Ir(100)/1L-GeSe contact / r2SCAN+rVV10 (remark: the sheet didn't stay whole) / interlayer spacing at the contact: 1.708 Å
In1 Y3 Zn2 (space group P4/mmm) / DFT-r2SCAN / EFG tensor eigenvalue V_zz for Zn: 0.44 ×10²¹ V/m² / EFG tensor eigenvalue V_zz for In: -9.36 ×10²¹ V/m²
Li2EuSiS4 (space group I-42m) / r2SCAN+U / Weiss temperature θ_W: -5.1 K
BaTiO3 (space group Amm2), interstitial Ti, in the growth that favours it most / r2SCAN with HSE06 band edges (remark: further charges may be stable; By its imaginary polar vibration the perfect crystal would distort at 0 K, and these numbers are for the undistorted form) / defect formation energy at the valence band maximum (q = +2): -2.36 eV
Fe3 Ni4 V1 (space group I4/mmm) / r2SCAN with spin–orbit coupling / magnetocrystalline anisotropy K: -0.38 MJ/m³ / magnetocrystalline anisotropy energy: -0.027 meV per magnetic atom
ordered AlAs0.5P0.5 (space group P-4m2), As_i center / r2SCAN with HSE06 band edges (remark: further charges may be stable) / transition level ε(+1/0) measured from the VBM: 0.95 eV / transition level ε(+1/0) measured down from the CBM: 0.97 eV
In1 Ir1 Ru1 Y2 (space group Imm2), Ir-193 Mossbauer data / DFT-r2SCAN / ΔE_Q(Ir): -2.29 mm/s / EFG tensor eigenvalue V_zz for Ir: -14.4 ×10²¹ V/m² / EFG asymmetry parameter η at the Ir site: 0.44
Bi1 Br8 Cs1 Hg2 (space group P-1) / r2SCAN+rVV10 / EFG tensor eigenvalue V_zz for Hg: -31.6 ×10²¹ V/m² / EFG asymmetry parameter η at the Hg site: 0.44 / magnitude of the Hg quadrupole coupling constant: 296 MHz / highest pure quadrupole resonance frequency of mercury: 152 MHz
Ca1 F6 Sn2 (space group P-1), H_i center / r2SCAN+rVV10 with HSE06 band edges / zero-phonon line (ZPL) for hole capture at q = -1: 2.16 eV / d_FC (hole capture, initial charge state -1): 1.13 eV / average phonon energy ⟨ħω⟩ for hole trapping at a defect of charge -1: 42 meV / lower limit of the Huang-Rhys parameter for hole capture at q = -1: 27.1 / classical NMP hole-capture barrier (initial charge state -1): 0.23 eV / vertical emission energy for radiative hole capture by the -1 state: 1.03 eV
Au1 Ba2 Mg1 (space group P4/mmm) / DFT-r2SCAN / EFG asymmetry parameter η at the Au site: 0.00 / magnitude of the Au quadrupole coupling constant: 96.0 MHz / highest pure quadrupole resonance frequency of gold: 48.0 MHz
Mg8 Mn3 O11 (space group R-3m) / DFT-r2SCAN / Weiss temperature θ_W: -362 K
Au1 Br6 Os1 (space group C2/m) / r2SCAN+rVV10 / magnitude of the Os quadrupole coupling constant: 266 MHz / highest pure quadrupole resonance frequency of osmium: 135 MHz
Cl4 Hg1 K1 Tl1 (space group P21/m) / r2SCAN+rVV10 / EFG tensor eigenvalue V_zz for Hg: 11.8 ×10²¹ V/m² / EFG asymmetry parameter η at the Hg site: 0.55 / magnitude of the Hg quadrupole coupling constant: 110 MHz / highest pure quadrupole resonance frequency of mercury: 57.7 MHz
Cu56Ca32B12 glass / DFT-r2SCAN (remark: a learned potential made the glass; the density missed its lab check) / mean coordination by solid-angle shells: 11.057 / mean bond length by solid-angle shells: 2.886 Å
Mn1 S4 V2 (space group C2/m) / r2SCAN with spin–orbit coupling / orbital moment μ_L of Mn for spins parallel to [−0.06 0 1]: 0.007 μB / orbital moment μ_L of V for spins parallel to [−0.06 0 1]: -0.023 μB / orbital moment μ_L of Mn for b-axis magnetisation: 0.007 μB
OsOF3 (space group Cmcm), 189Os Mössbauer spectrum / r2SCAN+rVV10 / eQV_zz(Os): -16.16 mm/s / EFG tensor eigenvalue V_zz for Os: -22.7 ×10²¹ V/m² / EFG asymmetry parameter η at the Os site: 0.21
As1 La3 N1 (space group C2/m) / r2SCAN+rVV10 / magnitude of the N quadrupole coupling constant: 0.713 MHz / highest pure quadrupole resonance frequency of nitrogen: 0.670 MHz
K3CaIr2O9 (space group P63/mmc) / DFT-r2SCAN / EFG tensor eigenvalue V_zz for Ir: -8.20 ×10²¹ V/m² / EFG asymmetry parameter η at the Ir site: 0.00
Li6 N4 Os1 (space group P42/nmc), Os-189 Mossbauer data / DFT-r2SCAN / eQV_zz(Os): 20.35 mm/s / EFG tensor eigenvalue V_zz for Os: 28.6 ×10²¹ V/m² / EFG asymmetry parameter η at the Os site: 0.00
Mo1 Ru5 V6 (space group Cmmm) / DFT-r2SCAN / spin-wave exchange stiffness D: 2030 meV Å² / micromagnetic exchange stiffness: 15 pJ/m
PdSn3 contact on GaAs(110) / r2SCAN with HSE06 band edges (remark: this method failed its lab check) / E_c − E_F at the interface: 0.72 eV / E_F − E_v at the interface: 0.50 eV
Bi6 Co1 Ir1 (space group C2/m) / r2SCAN+rVV10 / bare electronic specific heat coefficient γ: 0.88 mJ/(mol K²)
NbNiTe5 (space group Cmcm), electrons / r2SCAN with spin–orbit coupling (remark: The undoped crystal's own electrons and holes change the coefficient by 10 μV/K or more up to 10²⁰ per cm³ at 300 K, up to 10²⁰ at 600 K and up to 10²¹ at 900 K, and the second set's often at heavier doping and lower temperature too. Those values hang on the overlap, and on giving electrons and holes the same relaxation time. r2SCAN can close a real gap. HSE06 gives these bands no gap) / S (600 K, doping 1e+18 cm⁻³): -1 uV/K / S (600 K, doping 1e+19 cm⁻³): -1 uV/K / S (600 K, doping 1e+20 cm⁻³): -1 uV/K / S (600 K, doping 1e+21 cm⁻³): -3 uV/K
C1 Fe1 Ni1 Y2 (space group P4/mmm) / r2SCAN with spin–orbit coupling / magnetocrystalline anisotropy K: 0.11 MJ/m³ / magnetocrystalline anisotropy energy: 0.058 meV per magnetic atom
hexagonal-diamond Ge (space group P63/mmc), Ge_i center / DFT-HSE06 / transition level ε(+2/0) measured from the VBM: 0.00 eV / transition level ε(+2/0) measured down from the CBM: 0.39 eV
Cl10 Co1 W2 (space group Cc) / DFT-HSE06 / calculated lowest direct bandgap: 0.46 eV
In1 La1 Pd1 Pt1 (space group R3m) / DFT-r2SCAN / EFG tensor eigenvalue V_zz for Pt: 22.8 ×10²¹ V/m² / EFG asymmetry parameter η at the Pt site: 0.00
Br4 Cl3 Cs8 (space group C2/m) / r2SCAN+rVV10 / magnetization M: 0.00 μB/atom
CuGaTeS (space group Cc) / GW (G₀W₀@r2SCAN) / calculated lowest direct bandgap: 1.62 eV / calculated fundamental gap including spin–orbit effects: 1.59 eV / calculated lowest direct bandgap including spin-orbit interaction: 1.59 eV
MnPd4Sb (space group C2/m) / r2SCAN with spin–orbit coupling / orbital moment μ_L of Mn for b-axis magnetisation: 0.020 μB / orbital moment μ_L of Mn for spins parallel to [0.88 0 1]: 0.012 μB
Au2 Ba8 In1 Pd1 (space group P2/m) / DFT-r2SCAN / magnitude of the Au quadrupole coupling constant: 38.4 MHz / highest pure quadrupole resonance frequency of gold: 21.7 MHz
Pd2PtAu (space group R-3m) / DFT-r2SCAN / EFG tensor eigenvalue V_zz for Au: 1.33 ×10²¹ V/m² / EFG asymmetry parameter η at the Au site: 0.00 / magnitude of the Au quadrupole coupling constant: 17.6 MHz / highest pure quadrupole resonance frequency of gold: 8.78 MHz